Calculated properties

According to r2SCAN, InZr3N5 (P-1, #2) has a formation energy of -1.36 eV atom⁻¹.
At the r2SCAN level, Y3Au2Ga9 (Immm, #71) shows a formation energy of -0.59 eV atom⁻¹.
At the r²SCAN+U level, Ac2NiCrO6 (C2/m, #12) shows a magnetic moment of 0.40 μB per atom.
According to r2SCAN, Hf2Ga2N (P3, #143) has a formation energy of -0.95 eV atom⁻¹.
At the HSE06 level, Sr3MgAs2F4 (R3m, #160) shows a calculated Eg of 0.00 eV.
According to r²SCAN+rVV10, Pb3SnTe4(310) (P4/mmm, #123) has a surface energy per unit area of 0.39 J/m2.
According to r²SCAN+rVV10, SiSb4 (P21/m, #11) has a calculated density of 6.00 g/cm³, a formation energy with respect to competing phases of 48 meV per atom, a crystal binding energy relative to isolated atoms of 3.15 eV atom⁻¹ and a N(EF) of 0.16 per eV per atom.
According to r²SCAN+rVV10, NbVO4F2 (P1) has a calculated Eg of 1.82 eV.
At the PBEsol level, La2BeGeSiB(10-10) (P63mc, #186) shows a work function φ of 2.66 eV.
At the r2SCAN level, YZrSiO4(PO4) (I-4m2, #119) shows a cell volume per atom of 11.4 Å^3/atom.
At the r2SCAN level, Ba2NiO4 (I4/mmm) shows a formation energy of -2.09 eV atom⁻¹.
At the r²SCAN+U level, FeSbO3 (Pnma, #62) shows a formation energy of -1.42 eV atom⁻¹.